SiC (carborundum) (P-4m2) | PET-OMat-S (machine-learned potential) | heat of formation 0.5 eV/atom; vs measured: SiC (3C, F-43m): formation enthalpy -62.7 kJ/mol (298 K)
CuCo9WNb (R3m) | MS0 (remark: doubtful: it includes the strain energy of another functional's geometry) | heat of formation -0.1 eV/atom
Hf2SnGeO8 (Pmmn) | TPSS (remark: doubtful: it includes the strain energy of another functional's geometry) | heat of formation -2.6 eV/atom
WMn2AlB4 (Pmmm) | HSE06 (remark: doubtful) | heat of formation -0.1 eV/atom
C14H14Cl2N2OHg (P-1) | optB88-vdW (remark: doubtful: it includes the strain energy of another functional's geometry) | heat of formation -0.2 eV/atom
Bi5Sc10Sb3Te2 (Amm2) | r2SCAN-L (remark: doubtful: it includes the strain energy of another functional's geometry) | heat of formation -0.9 eV/atom
Ni3Pt4Os (I4/mmm) | BEEF-vdW (remark: doubtful) | heat of formation 0.0 eV/atom
Ir3Ge4 (R-3m) | SevenNet-l3i5 (machine-learned potential) | heat of formation -0.3 eV/atom
Mg2Pb5S5Se2 (R3m) | BEEF-vdW (remark: doubtful: it includes the strain energy of another functional's geometry) | heat of formation -0.8 eV/atom
AlNb2TiC3 (R3m) | LDA (remark: doubtful: it includes the strain energy of another functional's geometry) | heat of formation -0.4 eV/atom
AlFeMnW (F-43m) | r2SCAN | heat of formation -0.1 eV/atom
GaNi3 (Fm-3m) | PBEsol | heat of formation -0.3 eV/atom